First-principles data

- ZnIn2S2Se2 (space group P1), at 6 GPa: r2SCAN meta-GGA theoretical minimum direct energy gap 1.786 eV
- ZnHgSe2 (zinc mercury selenide) (space group P-4m2): DFT (PBEsol) direction-averaged lattice contribution to the thermal conductivity at room temperature 2.450 W/m·K, in-plane (⊥ c) lattice thermal conductivity at room temperature 2.774 W/m·K, lattice thermal conductivity parallel to c (300 K) 1.802 W/m·K, isotopically pure lattice thermal conductivity κ_pure at room temperature, averaged over x, y and z 2.471 W/m·K
- Ir-Ni-Cu compound IrNiCu (space group I4mm), 10 GPa: r2SCAN meta-GGA lowest optical phonon frequency at Γ (imaginary shown as negative) 153.4 cm^-1
- InNa2SbIBr5 (space group P1): r2SCAN meta-GGA cell volume per atom 35 Å3/atom
- Cs2KCuF6 (space group Fm-3m), -2.4% biaxial strain in the (111) plane: r2SCAN meta-GGA theoretical band gap Eg 2.1 eV
- TiNiGe (titanium nickel germanide) (space group P-62m): r2SCAN+rVV10 cell volume per atom 14 Å3/atom
- MgCaLi2BrCl5 (space group P1): DFT (PBEsol) low-frequency dielectric constant 9
- Hf-Co-Cu-Al compound HfCoCuAl (space group Pmm2): DFT (PBEsol) lowest optical phonon frequency at Γ (imaginary shown as negative) 102.0 cm^-1
- ZnSi3 (zinc silicide) (space group P-6m2): DFT-LDA DOS near EF (about ±0.2 eV) 0.380 states/eV per atom, ⟨vF⟩ 11.57 10⁵ m/s
- Y2CrN (yttrium chromium nitride) (space group R-3m): MS-B86bl DOS near EF (about ±0.2 eV) 0.575 states/eV per atom, ⟨vF⟩ 2.886 10⁵ m/s, spin polarization ratio near the Fermi energy 8.35 %, highest spin moment of any atom 3.913 μB
- Pd-Ni-Zn compound PdNi4Zn5 (space group P4/mmm): LAK (remark: doubtful: it includes the strain energy of another functional's geometry) heat of formation -0.2 eV/atom
- Hf-Zr-Pt-Ga compound HfZrPt2Ga4 (space group Amm2), 4 GPa: DFT (PBEsol) DOS near EF (about ±0.2 eV) 0.370 states/eV per atom